Calculations on S replacing N at the I1 fault, (0001) plane, in aluminum nitride (AlN) [P63mc] (defect charge of +1) with r²SCAN yield a Bader charge on S at the site closest to the fault plane of -1.74 e, a nearest-neighbor distance of S on the site nearest the fault plane of 2.211 Å, a net atomic charge of S from Bader analysis, far from the fault of -1.74 e and a S nearest-neighbour distance far from the fault plane of 2.207 Å.
With transition-state theory on r2SCAN+rVV10, we obtain for one NH3 molecule in borophosphosilicate glass (BPSG) with 3 B and 2 P atoms per 14 Si atoms (Si28B6P4O75 cell) (bottleneck in one cell, ring of 7 Si + 1 B + 1 P + 9 O, center 2.09 Å from the closest atom of the pristine glass, closest contact d(H–O) = 2.24 Å) (remark: not checked against measurements; the glass is a bond-switching model; may hold only below about 10^-1 Pa; a lower path may be missing; uncertain by an order of magnitude or more; a real film may be far more permeable) a cell-specific log10 permeability (mol/(m s Pa), dilute gas, T = 25 °C) of -23.1.
With rev-vdW-DF2, we obtain for CH2CCHC on Co/Si-terminated CoSi(100) with 13.7 preadsorbed Si atoms per nm² (A = 1.17 nm²) (remark: this method missed its lab check on clean surfaces) a formation energy relative to CH4(g) and H2(g) of 4.90 eV and an adsorption energy difference from the bare surface (positive if weaker) of 0.08 eV.
With transition-state theory on r2SCAN+rVV10, we obtain for the reaction MoO2Cl2 → MoOCl2* + O* (dissociative adsorption) on uncovered Ir(111) surface (surface supercell of 1.02 nm²) (remark: this method missed its lab check on barriers; a lower path may exist) a log10 of the rate coefficient in s⁻¹ for crossing the barrier out of the adsorbed state at 100 °C of 9.9, a log10 of the rate coefficient in s⁻¹ for crossing the barrier out of the adsorbed state at 200 °C of 10.6, a log10 of the rate coefficient in s⁻¹ for crossing the barrier out of the adsorbed state at 300 °C of 11.0 and a log10 of the rate coefficient in s⁻¹ for crossing the barrier out of the adsorbed state at 400 °C of 11.3.
Calculations on CH2CC(ads) → CHCC(ads) + H(ads) on Al-terminated RuAl(100) with rev-vdW-DF2 yield a breaking C-H bond distance at the TS of 1.52 Å, an imaginary frequency of the transition state (magnitude, rigid slab) of 1287 1/cm, a net Bader charge of the adsorbate at the transition state of -2.11 e and a ZPE correction to Ea,fwd of -0.19 eV.
Calculations on one Cr atom on free-standing monolayer 1H-WS2 with a vacancy of one W and three of its S neighbours (cut from the upper face) (where it lands from above, in a periodic sheet of 77 atoms) with r2SCAN+rVV10 yield an E_HOMO − E_vac (atom side) of -5.73 eV and an E_LUMO − E_vac (atom side) of -5.29 eV.
With RPBE on rescaled r2SCAN geometries, we obtain for a freestanding [100]-oriented nanowire, 1.2 nm in diameter, of tantalum phosphide (TaP) [I41md] (24-atom Ta12P12 repeat unit) (remark: functionals differ widely on its moments; another spin state competes) a density of states at the Fermi level of 0.513 states/(eV atom).
With PBEsol, we obtain for a F interstitial (F_i) in rutile tin dioxide (in the energetically most favorable arrangement on its migration route) (remark: not checked against measurements) a lowest eigenvalue of the elastic dipole tensor in charge state -1, with the Fermi level at the VBM (positive for lattice expansion) of 1.1 eV, a middle of the three eigenvalues of the elastic dipole P, charge state q = -1, Fermi level pinned at the VBM, P > 0 for expansion of 2.0 eV and a largest principal value of the elastic dipole tensor in charge state -1 with the Fermi level at the VBM (positive for lattice expansion) of 3.9 eV.
Calculations on the reaction Mo(CO)6 → Mo(CO)5* + CO at a full inhibitor layer of acetic acid (bound by AcOH + NH2* → C2H3O2* + NH3; 4.3 per nm²) on amorphous Si3N4, surface groups: 4.3 NH2/nm² + 4.3 NH/nm² (supercell area of 1.16 nm²) with HSE06-D3(BJ)//r2SCAN+rVV10 (remark: not checked against measurements; its edge-sharing tetrahedra may be unusually reactive; one patch of a glass that a learned potential made; the slab has a lower form) yield an apparent activation energy relative to the separated reactants of 1.33 eV, an energy barrier with respect to the adsorbed state of 1.97 eV, a shift of the transition-state energy by the inhibitor, inhibited less uninhibited surface, each at its best site of 0.84 eV, a reaction energy from the separated reactants to the adsorbed products of 0.69 eV and a ΔE_rxn (separated reactants → separated products) of 0.85 eV.
Calculations on one impact of a neutral 50 eV Ar atom on bare Si(100), with buckled dimers (p(2×2)) (incident at 75° from the normal, on a line that passes 1.56 Å from Si at the top and 1.55 Å from Si 0.7 Å below the top, slab at 0 K, depths below the host's highest atom, negative above it) with r2SCAN molecular dynamics (remark: one trajectory, not a mean) yield a potential energy gained by the system at time 25.9 fs of 0.39 eV, a potential energy gained by the system at time 30.1 fs of 1.47 eV, a potential energy gained by the system at time 38.8 fs of 4.23 eV, a potential energy gained by the system at time 52 fs of 1.52 eV, a potential energy gained by the system at time 79.2 fs of 2.86 eV and a potential energy gained by the system at time 106.1 fs of 4.00 eV.
With transition-state theory on RPBE//r2SCAN+rVV10, we obtain for the etch step CH3F(g) → CH3 (on 3 Cu) + F (on 3 Cu) (CH3F breaking its C-F bond) on bare copper (111) facet (cell area 0.88 nm²) (remark: not checked against measurements) a common logarithm of the reaction frequency per free site in s⁻¹ at 25 °C, gas supplied at 1 Torr of -23.7, a common logarithm of the reaction frequency per free site in s⁻¹ at 250 °C, gas supplied at 1 Torr of -11.8 and a common logarithm of the reaction frequency per free site in s⁻¹ at 600 °C, gas supplied at 1 Torr of -5.1.
With r2SCAN molecular dynamics, we obtain for a recoiling O atom in MgO [Fm-3m] (bonded to 6 Mg, 184-atom cell at 0 K, kicked along [-0.24 -0.73 1], 37° from pointing at a bonded neighbour, on a line that passes 0.7 Å from the O atom 2.9 Å ahead) (remark: this method missed its lab check in oxides; from the kinematics of one head-on collision with a free atom) a threshold Xe ion energy for any lasting displacement damage of 61.2 eV and a minimum electron kinetic energy to reach the recoil threshold for any residual lattice damage of 151 keV.
With rev-vdW-DF2 on r2SCAN+rVV10 geometries, we obtain for the reaction Si-H + NH3 → Si-NH2 + H2 of one molecule with one Si-H bond in hydrogenated amorphous silicon-carbon alloy (a-SiC:H) with 42 at.% H (model composition Si40C44H60) (one 1.5 Å bond chosen for a low-energy saddle point, first coordination shell 1 H + 3 C around the attacked Si and 1 Si around the leaving H) (remark: the same calculation in r2SCAN+rVV10 missed its lab check on reaction energies; the glass is a bond-switching model) an energy of reaction (referenced to the free gas and pristine glass, with the byproduct desorbed to the gas phase, negative when favorable) of -0.34 eV.
Calculations on a C atom (bonded to H, O and 2 C) of intact adsorbed iPrOH on a-Al2O3 functionalized with OH at 7.2 groups/nm² (θ = 0.90 nm⁻²) with r2SCAN ΔSCF on r2SCAN+rVV10 geometries (remark: not checked against measurements; one small patch, and a learned potential made the glass; the surface is metastable, as it has a lower form) yield a core-level C 1s binding-energy shift (relative to C bonded to H, O and 2 C in gaseous iPrOH) of 0.30 eV, an initial-state part of the C 1s shift (relative to C bonded to H, O and 2 C in gaseous iPrOH) of 1.27 eV and a final-state (screening) part of the C 1s shift (relative to C bonded to H, O and 2 C in gaseous iPrOH) of -0.97 eV.
Calculations on splitting of chemisorbed SiH2CH3 into adsorbed SiHCH3 and a hydrogen adatom on Si-terminated C54-type TiSi2(111) with r2SCAN+rVV10//rev-vdW-DF2 (remark: not checked against measurements) yield a surface reaction energy ΔE, each adsorbate in its own cell of -0.19 eV.
With PBEsol + dilute-defect thermodynamics, we obtain for hafnium disilicide (HfSi2) [Cmcm] (off-stoichiometric, +0.2 at.% Si) (remark: the same calculation in r2SCAN missed its lab check on diffusion in compounds) an Ea,eff(V_Si, ∥b, 300 °C), formation + migration of 2.99 eV, an apparent b-axis diffusion activation energy at 300 °C, Hf antisite–vacancy complex mechanism, formation plus migration of 7.65 eV and a Q_eff for Si interstitial-mediated diffusion, ∥ b, 300 °C (E_f + Em) of 4.42 eV.
With DLPNO-CCSD(T)/CBS//B3LYP-D4 plus ωB97M-V/SMD solvation with no outer waters and a literature proton hydration energy, we obtain for the aqueous equilibrium [MoO2(H2PO4)(OH)(H2O)2] ⇌ [MoO2(HPO4)(OH)(H2O)2]⁻ + H⁺ (ligand, in any protonation state: phosphate) (remark: the same calculation in ωB97M-V/SMD missed its lab check; the method's mean absolute error on like measurements is 4.4 log units) a pKa (25 °C) of 1.4.
Calculations on BH2N(C(CH3)(NCH3))(CH3) on Ru(0001) with rev-vdW-DF2 (remark: this method missed its lab check on binding energies) yield an adsorption Gibbs free energy ΔG_ads(T, p) at T = 200 °C and p = 10 Pa, harmonic approximation of -1.89 eV, an adsorption Gibbs free energy ΔG_ads(T, p) at T = 300 °C and p = 10 Pa, harmonic approximation of -1.55 eV and an adsorption Gibbs free energy ΔG_ads(T, p) at T = 400 °C and p = 10 Pa, harmonic approximation of -1.22 eV.
Calculations on the removal of one hydrogen atom from an isolated SnH2(OH2) molecule to leave SnH(OH2) with r2SCAN-D4//ωB97X-D3(BJ) (remark: not checked against measurements) yield a bond dissociation energy D_0 of 2.68 eV.
With r2SCAN+rVV10, we obtain for a C atom (in C5O5W; bonded to O and W, and to Rh of the surface; one of 2 alike) of the adsorbed product of the step W(CO)5* → W(CO)4* + CO* (earlier: W(CO)6 dissociates at its bond to CO) on pristine rhodium (111) substrate (θ = 1.01 nm⁻²) (remark: the product may have lower forms) a C-O bond distance of 1.17 Å, a C-W bond distance of 2.19 Å, a C–Rh bond length to the surface of 2.01 Å and a height relative to the topmost heavy atom of the surface before adsorption of 2.2 Å.
With PBEsol ΔSCF on r2SCAN+rVV10 geometries, we obtain for a surface Ta atom (bonded to 5 N, and to O of the adsorbate; 0.7 Å below the adsorbate-free surface's top heavy atom; one of 2 alike) beside intact adsorbed hexafluoroacetylacetone (enol) on clean c-TaN(100) with a distorted structure (θ = 0.65 nm⁻²) (remark: its lab check passed, but had no case like this; the thin slab distorts; the surface is metastable, as it has a lower form; the slab is probably too thin, so it may be 0.4 eV off) a Ta 4f7/2 BE shift from the substrate signal of 0.00 eV.
With CCSD(T)//ωB97X-D3(BJ), we obtain for the removal of one fluorine atom from an isolated CF3CO molecule to leave CF2CO (parent molecule: trifluoroacetyl radical) (remark: not checked against measurements) a bond dissociation energy D_0 of 3.85 eV.
With ωB97M-V//PBE0-D3(BJ), we obtain for gaseous Mo(NMe2)4 a ground-state 2S+1 of 1.
Calculations on hcp osmium ((0001) single crystal, in-plane transport perpendicular to [11-20], fully diffuse surface scattering (p = 0)) with r2SCAN + a Boltzmann size-effect model (remark: not checked against measurements) yield a 295 K resistivity of a square nanowire, 5 nm × 5 nm cross-section of 20.7 μΩ-cm, a 295 K resistivity of a square nanowire, 10 nm × 10 nm cross-section of 14.3 μΩ-cm and a 295 K resistivity of a square nanowire, 20 nm × 20 nm cross-section of 11.2 μΩ-cm.
Calculations on RuH2(PF3)4* + H* → RuH(PF3)4* + H2* on Ru/Si-terminated CsCl-type RuSi(110) with rev-vdW-DF2 (remark: this method puts whole depositions too far uphill) yield a surface reaction energy ΔE, each adsorbate in its own cell of -0.06 eV.
Calculations on a free-standing (11-20) film of 16 cation layers cut from wurtzite (P63mc) GaN (bare) with one-shot HSE06 on r2SCAN+rVV10 orbitals and geometries (remark: not checked against measurements; the k-mesh can miss a band edge) yield an electron affinity from the bulk CBM, averaged over both surfaces of 3.49 eV.
Calculations on 4H hexagonal RbTaO3 (stress-free, space group C2221) with r2SCAN+rVV10 (remark: not checked against measurements; the 4H hexagonal cell's phonons weren't tested) yield a smallest unit-cell parameter of 5.933 Å, an intermediate unit-cell length of 5.965 Å, a longest cell parameter of 9.648 Å, a cell volume divided by the number of formula units of 73.80 Å3 and a maximum atomic displacement from ideal positions of 0.18 Å.
With harmonic transition-state theory on RPBE//rev-vdW-DF2, we obtain for AlBr* + H* → Al* + HBr* on the W(110) surface (remark: probably too high; no saddle, and the path may rise further) a 200 °C forward rate constant per site at unit coverages, log10(k/s⁻¹) of -11.8, a 300 °C forward rate constant per site at unit coverages, log10(k/s⁻¹) of -7.2, a 400 °C forward rate constant per site at unit coverages, log10(k/s⁻¹) of -3.9 and a common logarithm of the rate constant of the back reaction in s⁻¹ per site, at 300 °C and unit coverages of 13.1.
With a collision-limit estimate on ωB97M(2)//PBE0-D3(BJ), we obtain for the gas-phase reaction WO2(OH)2 → WO2(OH) + OH (remark: not checked against measurements) a common logarithm of an upper bound on the high-pressure-limit rate constant in s⁻¹ at 200 °C of -35.7, a common logarithm of an upper bound on the high-pressure-limit rate constant in s⁻¹ at 300 °C of -26.2 and a common logarithm of an upper bound on the high-pressure-limit rate constant in s⁻¹ at 400 °C of -19.6.
With HSE06 on r2SCAN geometries, we obtain for an In atom (neighbours O at 2.03, 2.05, 2.07 and 2.13 Å; nearest metal Zn at 3.11 Å; 2.36 Å from the defect) at an O vacancy (charge +2; the missing O was bonded to 2 In and 1 Ga; nearest metals In at 2.4 Å, In at 2.5 Å, Ga at 2.9 Å, Ga at 3.0 Å and Zn at 3.1 Å) in low-density a-InGaZnO4 (ρ = 5.53 g/cm³) (remark: such values missed their lab check, which had only other elements; a learned potential made the glass) a ¹¹⁵In NMR quadrupolar coupling parameter C_Q of -340 MHz and an electric field gradient asymmetry parameter of 0.55.
Calculations on a Zn atom (neighbours O at 1.94, 2.00, 2.02 and 2.21 Å; H at 1.69 Å; nearest metal In at 2.91 Å; 1.69 Å from the defect) at interstitial H (charge 0; as H on metal; nearest metals Zn at 1.7 Å, In at 2.2 Å, Zn at 2.6 Å, Ga at 3.0 Å and Ga at 3.2 Å) in amorphous In-Ga-Zn oxide (In:Ga:Zn = 5:1:3) with HSE06 on r2SCAN geometries (remark: a learned potential made the glass; the structure isn't a minimum in HSE06; the isotropic part lacks core polarization; this form is never the stable one in HSE06) yield an isotropic part of the ⁶⁷Zn hyperfine interaction of -44.6 MHz, a principal ⁶⁷Zn hyperfine coupling constant of smallest magnitude of -23.4 MHz, an intermediate-magnitude principal value of the ⁶⁷Zn hyperfine tensor of -49.5 MHz and a ⁶⁷Zn hyperfine coupling Azz (largest-magnitude principal value) of -60.9 MHz.
Calculations on the reaction SiH4* + Br* → SiH3* + HBr* on Mo(110) precovered with 6.2 Br per nm² (1.12 nm² cell) with harmonic transition-state theory on RPBE//rev-vdW-DF2 (remark: an adsorbed state may be short-lived; the barrier may be too high, as the path starts above the reactants' lowest state; only an estimate, as no saddle converged; further bonds break past the saddle) yield a common logarithm of the rate constant of the back reaction in s⁻¹ per site, at 300 °C and unit coverages of 6.8.